r2SCAN-D4/SMD//B3LYP-D4 predicts that the combined attack of HF and H<sub>3</sub>O⁺ on a Ge(SiH<sub>3</sub>)<sub>2</sub>(OH)-SiH<sub>3</sub> cluster representing SiGe with Ge–Si bond rupture in aqueous medium (direct mechanism with no adduct intermediate, 3 additional explicit waters, preformed etchant complex at 1 mol/L) (remark: this method missed its lab check; ωB97M-V's barriers for Ge and SiGe are far above those from measured etch rates) has a maximum Gibbs energy rise from the reactants or any minimum to a later transition state at 25 °C of 159.9 kJ mol⁻¹ and a lg(k/s⁻¹) per bond from Eyring theory at 25 °C and c(preassociated etchant) = 1 mol/L of -15.2.
ωB97M-V/C-PCM//B3LYP-D4 gives the wet-etch reaction in which liquid water breaks the Si-Si bond of silicon modeled as a SiH<sub>2</sub>(SiH<sub>3</sub>)-SiH<sub>3</sub> cluster (2 additional explicit water molecules, pure water, direct pathway without an adduct) (remark: this method missed its lab check) a maximum Gibbs energy rise from the reactants or any minimum to a later transition state at 25 °C of 161.7 kJ mol⁻¹ and a base-10 logarithm of the per-bond Eyring rate (s⁻¹) in neat water at 25 °C of -15.5.
PBE0-D3(BJ)/SMD//B3LYP-D4 predicts that the aqueous cleavage of the Ti-O bond of Ti(OSiH3)2(OH)-OSiH3 (a cluster model of a silicate of Ti) by H3PO4 (3 further explicit waters, etchant at 1 mol/L, a path on which the metal first binds the new group) (remark: this method missed its lab check; rough, as its top isn't a saddle; the metal has fewer neighbors than in many solids, so may react far more easily than its film; the metal may hold too few waters; ωB97M-V's barriers on metals are below measured ones; forms with a further bridge, which can be much lower, were left out) has a maximum Gibbs energy rise from the reactants or any minimum to a later transition state at 25 °C of 36.8 kJ mol⁻¹ and a log₁₀(k<sub>TST</sub>/s⁻¹) per bond (25 °C, [etchant] = 1 M) of 6.3.
PBE0-D3(BJ)/SMD//B3LYP-D4 predicts that the aqueous cleavage of the Si-N bond of Si(OPO(OH)2)(OH)2-NHSiH3 (a cluster model of nitride in phosphoric acid) by two HF (3 further explicit waters, etchant at 1 mol/L, its parts already together, associative path) (remark: this method missed its lab check; ωB97M-V's Si-N barriers are far below those from measured etch rates) has a maximum Gibbs energy rise from the reactants or any minimum to a later transition state at 25 °C of 41.6 kJ mol⁻¹ and a lg(k/s⁻¹) per bond from Eyring theory at 25 °C and c(preassociated etchant) = 1 mol/L of 5.5.
ωB97M-V/C-PCM//B3LYP-D4 gives Sc silicate Sc-O scission by OH⁻ (Sc(OH)<sub>2</sub>(H<sub>2</sub>O)-OSi(OH)<sub>3</sub> cluster, aqueous phase) (3 extra explicit H2O, [etchant] = 1 M, hydrolysis pathway) (remark: this method missed its lab check; the metal has fewer neighbors than in many solids, so may react far more easily than its film; the metal may hold too few waters; ωB97M-V's barriers on metals are below measured ones; forms with a further bridge, which can be much lower, were left out) a maximum Gibbs energy rise from the reactants or any minimum to a later transition state at 25 °C of 47.3 kJ mol⁻¹ and a log₁₀(k<sub>TST</sub>/s⁻¹) per bond (25 °C, [etchant] = 1 M) of 4.5.
ωB97M-V/SMD//B3LYP-D4 gives the reaction Ti(OH)<sub>3</sub>-OTi(OH)<sub>3</sub> + CH3COOH (aq, Ti-O cleavage, TiO<sub>2</sub> cluster model) (3 added explicit waters, c(etchant) = 1 mol/L, via initial addition of the new group to the metal) (remark: this method missed its lab check; rough, as its top isn't a saddle; B3LYP-D4 and ωB97M-V disagree, so the saddle may be misplaced; the metal has fewer neighbors than in many solids, so may react far more easily than its film; the metal may hold too few waters; ωB97M-V's barriers on metals are below measured ones; forms with a further bridge, which can be much lower, were left out) an overall free-energy barrier ΔG‡ (25 °C, largest climb from the reactants or any earlier minimum, even an off-pathway one) of 47.3 kJ mol⁻¹ and a log₁₀(k<sub>TST</sub>/s⁻¹) per bond (25 °C, [etchant] = 1 M) of 4.5.
ωB97M-V/C-PCM//B3LYP-D4 predicts that the nucleophilic cleavage by F⁻ of the Si–N bond in the Si(OH)<sub>3</sub>-NH<sub>2</sub> cluster model of Si3N4 in aqueous media (6 added explicit waters, c(etchant) = 1 mol/L, along the associative path) (remark: this method missed its lab check; ωB97M-V's Si-N barriers are far below those from measured etch rates) has a maximum Gibbs energy rise from the reactants or any minimum to a later transition state at 25 °C of 43.2 kJ mol⁻¹ and a log₁₀(k<sub>TST</sub>/s⁻¹) per bond (25 °C, [etchant] = 1 M) of 5.2.
DLPNO-CCSD(T)/CBS//B3LYP-D4 plus ωB97M-V/SMD solvation gives the aqueous cleavage of the Si-O bond of Si(OSiH3)F2-OSiH3 (a cluster model of SiO2) by acid hydrolysis with H3O⁺ (no further explicit waters, etchant at 1 mol/L, associative path) (remark: this method missed its lab check; with so few waters the barrier may be far off) a maximum Gibbs energy rise from the reactants or any minimum to a later transition state at 25 °C of 107.7 kJ mol⁻¹ and a log₁₀(k<sub>TST</sub>/s⁻¹) per bond (25 °C, [etchant] = 1 M) of -6.1.
LC-ωPBE-D3(BJ)/SMD//B3LYP-D4 gives oxidative attack by aqueous H<sub>2</sub>O<sub>2</sub> on the Ge–H bond of the Ge model cluster Ge(GeH<sub>3</sub>)(OH)<sub>2</sub>-H (etchant conc. 1 M, 3 added explicit waters, alternate to the lowest path located, single-step oxidation mechanism) (remark: this method missed its lab check; ωB97M-V's barriers for Ge and SiGe are far above those from measured etch rates) a maximum Gibbs energy rise from the reactants or any minimum to a later transition state at 25 °C of 188.0 kJ mol⁻¹.
ωB97M-V/C-PCM//B3LYP-D4 gives hydrolysis of the Zn–Te bond in the ZnTe cluster model Zn(OH)(H<sub>2</sub>O)<sub>2</sub>-TeH by H2O in aqueous solution (hydrolysis pathway, in pure water, 3 extra water molecules treated explicitly) (remark: this method missed its lab check; the vibrations don't confirm a saddle; the metal has fewer neighbors than in many solids, so may react far more easily than its film; the metal may hold too few waters; ωB97M-V's barriers on metals are below measured ones) a maximum Gibbs energy rise from the reactants or any minimum to a later transition state at 25 °C of 56.3 kJ mol⁻¹ and a base-10 logarithm of the per-bond Eyring rate (s⁻¹) in neat water at 25 °C of 2.9.
ωB97M-V/SMD//B3LYP-D4 predicts that Si–Ge oxidation by H<sub>2</sub>SO<sub>5</sub>(aq) in SiGe modeled as the Si(GeH<sub>3</sub>)<sub>2</sub>(OH)-GeH<sub>3</sub> cluster (microsolvated by 3 additional waters, 1 M etchant with its components preassociated, oxidation via a stepwise route) (remark: this method missed its lab check; ωB97M-V's barriers for Ge and SiGe are far above those from measured etch rates) has a maximum Gibbs energy rise from the reactants or any minimum to a later transition state at 25 °C of 82.6 kJ mol⁻¹ and a lg(k/s⁻¹) per bond from Eyring theory at 25 °C and c(preassociated etchant) = 1 mol/L of -1.7.
PBE0-D3(BJ)/SMD//B3LYP-D4 predicts that Al–N oxidation by Br<sub>2</sub>(aq) in AlN modeled as the Al(OH)<sub>2</sub>(H<sub>2</sub>O)-NH<sub>2</sub> cluster (3 extra explicit H2O, [etchant] = 1 M, multistep oxidation pathway) (remark: this method missed its lab check; the metal has fewer neighbors than in many solids, so may react far more easily than its film; the metal may hold too few waters; ωB97M-V's barriers on metals are below measured ones) has a maximum Gibbs energy rise from the reactants or any minimum to a later transition state at 25 °C of 91.7 kJ mol⁻¹ and a log₁₀(k<sub>TST</sub>/s⁻¹) per bond (25 °C, [etchant] = 1 M) of -3.3.
ωB97M-V/SMD//B3LYP-D4 gives the aqueous oxidation of the Ge-Ge bond of GeH3-GeH3 (a cluster model of germanium) by ClO⁻ (single-step oxidation in 1 M etchant, 3 extra water molecules treated explicitly) (remark: this method missed its lab check; only the oxidant's O transfer was searched, and its Cl transfer may be much faster; ωB97M-V's barriers for Ge and SiGe are far above those from measured etch rates) a maximum Gibbs energy rise from the reactants or any minimum to a later transition state at 25 °C of 129.7 kJ mol⁻¹, a log₁₀(k<sub>TST</sub>/s⁻¹) per bond (25 °C, [etchant] = 1 M) of -9.9 and an Eyring log(k<sub>2</sub>/M⁻¹ s⁻¹) per bond at 25 °C and infinite dilution of -9.9.
DLPNO-CCSD(T)/CBS//B3LYP-D4 plus ωB97M-V/SMD solvation predicts that the Si(OH)<sub>3</sub>-NH<sub>2</sub> + HF reaction in water (Si–N bond breaking, silicon nitride cluster model) (2 added explicit waters, c(etchant) = 1 mol/L, along the associative path) (remark: this method missed its lab check; ωB97M-V's Si-N barriers are far below those from measured etch rates) has a maximum Gibbs energy rise from the reactants or any minimum to a later transition state at 25 °C of 26.9 kJ mol⁻¹ and a log₁₀(k<sub>TST</sub>/s⁻¹) per bond (25 °C, [etchant] = 1 M) of 8.1.
ωB97M-V/SMD//B3LYP-D4 predicts that the aqueous oxidation of the Si-C bond of SiF3-CH2SiH3 (a cluster model of SiC or SiCO) by peracetic acid (3 further explicit waters, etchant at 1 mol/L, an alternative to the lowest path found, multistep oxidation) (remark: this method missed its lab check; probably too high, as this functional overestimates saddles with a long O-O bond) has a maximum Gibbs energy rise from the reactants or any minimum to a later transition state at 25 °C of 131.0 kJ mol⁻¹.
ωB97M-V/C-PCM//B3LYP-D4 predicts that attack of two HF on the Si–O bond of Si(OH)<sub>3</sub>-OB(OH)<sub>2</sub> (borosilicate glass cluster model) in water (explicit solvation by 3 extra waters, 1 molar etchant in preassociated form, associative channel) (remark: this method missed its lab check) has a maximum Gibbs energy rise from the reactants or any minimum to a later transition state at 25 °C of 67.2 kJ mol⁻¹ and a lg(k/s⁻¹) per bond from Eyring theory at 25 °C and c(preassociated etchant) = 1 mol/L of 1.0.